First-principles data

| Crystal | Symmetry | Case | Functional | Remark | Result |
|---|---|---|---|---|---|
| Si(100)-(2×1), with one Cl on each dimer atom | - | aniline adsorbed, 1.18 nm² cell | r2SCAN+rVV10 | not checked against measurements | molecular adsorption energy (negative if bound) -0.39 eV |
| otherwise clean 2×1-reconstructed Ge(001) with the first atom's dimer partner replaced by one Sn atom | - | reaction Cl* + H* → HCl(g) (recombinative desorption) at neighbouring atoms of two dimers in one row (Ge-Cl and Ge-H), 2.56 nm² cell | HSE06-D3(BJ)//r2SCAN+rVV10 | r2SCAN+rVV10 missed its lab check on barriers | activation barrier 1.41 eV; reverse barrier (from the adsorbed products) 0.06 eV; overall barrier (largest rise from any state to a later one, desorption included) 1.75 eV |
| dissociation C5H11NO2S ⇌ C5H10NO2S⁻ + H⁺ in water | - | ligand, in any protonation state: L-methioninate | DLPNO-CCSD(T)/CBS//B3LYP-D4 plus ωB97M-V/SMD solvation with no outer waters and a literature proton hydration energy | the same calculation in ωB97M-V/SMD missed its lab check; the method's mean absolute error on like measurements is 3.2 log units | pKa at 25 °C 11.0 |
| Cl-decorated O vacancy near the interface of amorphous Al2O3 on amorphous InGaZnO4 | - | 2.4 Å into the amorphous InGaZnO4 from interface 1 | HSE06 | one site in one model; shallow levels aren't counted | stable charge across the gap of amorphous InGaZnO4 1 e |
| InGaZnO4 (IGZO) | P2/m | Ga interstitial (Ga_{i}), with its cations ordered, in its lowest form at each charge | HSE06 | the same atoms are lower as another defect; not checked against measurements | change in formation energy at a hydrostatic volume change of -1.5% (charge +1, Fermi level at the valence band top) 423 meV; change in formation energy at a hydrostatic volume change of +1.5% (charge +1, Fermi level at the valence band top) -402 meV; change in formation energy at -2% biaxial strain in the (001) plane (charge +1, Fermi level at the valence band top) -199 meV; change in formation energy at +2% biaxial strain in the (001) plane (charge +1, Fermi level at the valence band top) 172 meV; change in formation energy at -1% strain under uniaxial stress along [100] (charge +1, Fermi level at the valence band top) -28 meV; change in formation energy at +1% strain under uniaxial stress along [100] (charge +1, Fermi level at the valence band top) 20 meV |
| dissociation of adsorbed Co(CO) into Co* and CO* on Co/Si-terminated CoSi(100) | - | - | optB88-vdW//rev-vdW-DF2 | this method puts whole depositions too far uphill | reaction energy (each species adsorbed separately) 0.06 eV |
| clean MgO(100) | - | C atom (bonded to 3 H and C; one of 4 alike) of intact adsorbed Zr(NEtMe)4, coverage 0.71 per nm² | r2SCAN+rVV10 | - | bond length C-H 1.09 Å; bond length C-C 1.53 Å; height above the adsorbate-free surface's top heavy atom 3.2 Å |
| substitutional indium on an tantalum site in a-Ta2N | - | mean over sites | RPBE on r2SCAN geometries | not checked against measurements; a learned potential made the glass | substitution energy (against bulk In and bulk Ta) 2.28 eV |
| monoclinic HfO2 | P21/c | interstitial F, net spin 1 μB at charge 0 and 0 μB at charge -1, in a metastable form at charge 0 | DD-r2SCAN | the host also self-traps holes; such values missed their lab check | vertical emission energy if radiative (hole capture at charge -1) 0.24 eV; vertical photoionization energy (hole release from charge 0) 3.44 eV |
| wurtzite indium(III) nitride | - | W interstitial (W_{i}) | HSE06 + a hydrogenic model with r2SCAN's band mass | an unsure finite-size correction; a lower state may be missing; spin-orbit coupling matters here, and is left out; a less sure level; less sure for a partly filled d or f shell; this method missed its lab check | transition level above valence band (+2/+1) 0.66 eV; transition level below conduction band (+2/+1) 0.02 eV; transition level above valence band (+1/0) 0.68 eV; transition level below conduction band (+1/0) 0.00 eV |
| bare W(110) | - | surface W atom (bonded to H and 10 W, and to As of the adsorbate; level with the adsorbate-free surface's top heavy atom; one of 3 alike) beside reacted AsH3 (split into As (on W) and 3 × H (on W)), coverage 0.88 per nm² | r2SCAN+rVV10 | other products may be lower | bond length W-H 2.02 Å; shortest bond length W-W 2.69 Å; longest bond length W-W 3.29 Å; bond length W-As (to the adsorbate) 2.51 Å |
| wurtzite GaN with B on 4.17% of the cation sites | - | (0001) film at +3% biaxial strain, one quasi-random Ga46B2N48 cell, uniform polarization reversal through the layered hexagonal structure | HSE06 on r2SCAN+rVV10 geometries | not checked against measurements | switching barrier 423.4 meV per formula unit |
| aqueous acid–base equilibrium [SbF2(OH)(H2O)2] ⇌ [SbF2(OH)2]⁻ + H⁺ + H2O | - | - | PBE0-D3(BJ)/SMD//B3LYP-D4 with no outer waters and a literature proton hydration energy | the same calculation in ωB97M-V/SMD missed its lab check; the method's mean absolute error on like measurements is 4.1 log units | pKa at 25 °C 5.1 |
| Mo(110) (clean surface) | - | MoO2Cl2 adsorbed on a full inhibitor layer of 1,2,4-triazole (bound by triazole → C2H3N3*; 2.6 per nm²), less one molecule per cell,, 1.54 nm² cell, gas at 10 Pa | transition-state theory on optB88-vdW//r2SCAN+rVV10 | not checked against measurements; with estimated vibrations | log10 of the equilibrium fractional coverage by the intact molecule, ignoring reactions (400 °C) 0.0 |
| Hf(OiPr)4 adsorbed on bare Cu2O(111) | - | coverage 0.81 per nm², intact | rev-vdW-DF2//r2SCAN+rVV10 | not checked against measurements; counts from the monomer, though the vapour can be largely dimers | adsorption energy (negative if bound) -3.29 eV |
| the gas-phase dissociation HfCpCl3 → HfCpCl2 + Cl | - | - | ωB97M-V//ωB97X-D3(BJ) | not checked against measurements | bond dissociation energy at 0 K 5.06 eV |
| mixed-dimer (2×4) reconstruction of otherwise bare GaP(001) | - | reaction H* → H(g) (desorption of a radical) at a surface Ga atom, a neighbouring P bears nothing, 2.36 nm² cell | HSE06-D3(BJ)//r2SCAN+rVV10 | not checked against measurements | desorption energy 1.58 eV |
| β-PbF2(111) | - | reaction Pb(acac)* + F* → Pb vacancy + PbF(acac)(g) at a top Pb atom (originally bonded to 7 F), 1.35 nm² cell | rev-vdW-DF2//r2SCAN+rVV10 | not checked against measurements; the vacancy's form may be peculiar to r2SCAN+rVV10 | desorption energy of the etch product 2.58 eV |
| gaseous BCl | - | name: boron monochloride | B2GP-PLYP-D3(BJ)//ωB97X-D3(BJ) | - | vertical ionization energy 9.96 eV; adiabatic ionization energy 9.74 eV |
| Sb substituting for Si at the coincidence interface of Si-terminated CoSi2(111) with Ru(0001) | - | substituting on the most open Si site, one solute atom per 0.86 nm², matched at 7:13 surface cells, rotated by 5.2°, Ru strained by 2% and 2% | r2SCAN | not checked against measurements; an idealized interface, with no sites tried inside the Ru | segregation energy from a substitutional site in bulk CoSi2 (negative if bound) -0.31 eV |
| Be-Zr co-doped wurtzite AlN with 4.17% Be and 4.17% Zr on the cation sites | - | stress-free, one quasi-random Al44Be2Zr2N48 cell | PBEsol | - | static permittivity perpendicular to c (at fixed strain) 8.83; static permittivity along c (at fixed strain) 10.75 |
| the gas-phase ion-pair formation e⁻ + SiMeI3 → SiI3⁻ + CH3⁺ + e⁻ | - | - | B2GP-PLYP-D3(BJ)//ωB97X-D3(BJ) | not checked against measurements | thermochemical threshold energy at 0 K 10.14 eV |
| gas-phase fragmentation of WCl5(OH2)⁺ to Cl⁺ and neutral WCl4(OH2) | - | - | ωB97M-V//ωB97X-D3(BJ) | not checked against measurements; a structure keeps a stray imaginary mode | dissociation energy at 0 K 7.11 eV |
| amorphous 1:1:4 indium-gallium-zinc oxide | - | Ga atom (bonded to 4 O; 3.77 Å from the defect) at interstitial H (charge -1; as a hydroxyl; nearest metals Zn at 2.3 Å, In at 2.6 Å, Ga at 2.7 Å, In at 2.8 Å and Ga at 2.8 Å) | LAK on r2SCAN geometries | such values missed their lab check; a learned potential made the glass; it may ionize in a larger cell; metals trap two of the electrons, and in HSE06 such forms are almost never as stable as charge +1; the sign means little, as η is near 1 | quadrupole coupling C_Q of ⁷¹Ga -14.1 MHz |